compound & symmetry & case & method & remark & work function [eV] \\
\hline
Mo$_{2}$W$_{2}$V$_{7}$(100) & No. 12 & 5.4 Å thin film & r2SCAN & - & 3.52 \\
Bi$_{3}$TeSe$_{3}$(010) & No. 11 & 10.1 Å thin film & r2SCAN & - & 4.15 \\
Ni$_{2}$PdPt & - & (11$\bar{2}$0)-oriented film, approximately 8 Å thick, with Fe on the outermost Pd sites & PBEsol & - & 4.69 \\
SnCoHf$_{2}$(100) & No. 11 & 5.4 Å thin film & HSEsol & - & 4.28 \\
Cu$_{5}$Ta(110) & No. 123 & 5.7 Å thin film & LDA & - & 4.59 \\
BiCa(10$\bar{1}$0) & No. 194 & 4.2 Å thin film & r2SCAN & doubtful & 2.76 \\
CrTa$_{12}$(10$\bar{1}$1) & No. 166 & 4.6 Å thin film & HSE12 & - & 4.05 \\
Ti$_{2}$HfSi$_{2}$(100) & No. 127 & 10.3 Å thin film & r2SCAN & - & 3.91 \\
AlCu$_{2}$Ta(110) & No. 99 & 8.0 Å thin film & PBEsol & - & 4.51 \\
ZrTiN & C2/m & (001) surface, 4.9 Å film & PBEsol & - & 3.79 \\
Co$_{2}$YBGe(100) & No. 107 & 7.4 Å thin film & HSE12 & - & 3.66 \\
Mg4ZnSn3 & P4/mmm & (110) surface, 4.5 Å film & rev-vdW-DF2 & - & 4.15 \\
Co$_{7}$Fe(11$\bar{2}$0) & No. 187 & 4.9 Å thin film & HSE06 & doubtful & 4.19 \\
Au$_{5}$Pt(010) & No. 65 & 17.9 Å thin film & HSE06 & doubtful: the k-mesh, or the interpolation on it, may be too coarse & 5.03 \\
CoRh$_{2}$Se$_{6}$ & - & (100)-oriented film, film thickness ~9 Å, plane indexed on the ordered lattice, Te replacing the outermost Se atoms & HSE06 & - & 4.76 \\
TiVN & P3m1 & (11-20) surface, 4.3 Å film & HSE06 & - & 3.29 \\